## Hf6PdGa2 in P-62m, neutral Ga vacancy, 27-atom cell, from the pure elements
DFT-r2SCAN results
energy of formation: 3.52 eV